Simulation summary

compound; symmetry; system; theory; remark; net spin moment of the cell [μB]; largest spin moment on one atom [μB]
SnSiC2; No. 156; Sb incorporated on the Sn sublattice (SbSn) (site 1 of 3), 1 in 9; HSE06; doubtful; 0.500; 0.010